DFT results

3C-silicon carbide, N_C–Vac_Si center, in its lowest form at each charge | DD-r2SCAN (remark: the spin is unsure; not checked against measurements) | relaxation volume (charge +1, Fermi level at the valence band top) 0.6 Å³ | relaxation volume (charge +1, Fermi level at the conduction band bottom) 0.3 Å³ | slope of the formation energy with tensile biaxial strain in the (001) plane (charge +1, Fermi level at the valence band top, minimum over orientations) -16 meV/% | slope of the formation energy with tensile biaxial strain in the (001) plane (charge +1, Fermi level at the valence band top, maximum over orientations) -4 meV/% | slope of the formation energy with tensile strain under uniaxial stress along [110] (charge +1, Fermi level at the valence band top, minimum over orientations) -46 meV/% | slope of the formation energy with tensile strain under uniaxial stress along [110] (charge +1, Fermi level at the valence band top, maximum over orientations) 29 meV/%
monoclinic hafnium oxide, Al_Hf–Cu_i center, in its lowest form at each charge | HSE (remark: not checked against measurements) | relaxation volume (charge 0) 0.8 Å³ | slope of the formation energy with tensile biaxial strain in the (001) plane (charge 0) 83 meV/% | slope of the formation energy with tensile strain under uniaxial stress along [100] (charge 0) 19 meV/%